DFT results

Calculations on the band of the antisymmetric Ru-C stretch of CH bonded to two C and Ru (one mode per cell) at the reacting site after the step O-H* + Ru(EtCp)(dmpd) → O-Ru(EtCp)* + Hdmpd (dmpd = 2,4-dimethylpentadienyl) on α-cristobalite SiO2(101) surface with 4.9 single silanol groups per nm² (simulation cell of 1.6 nm²) with rev-vdW-DF2 (remark: such values missed their lab check in r2SCAN+rVV10; the product may have lower forms) yield a ν̃_harm of 476 cm-1.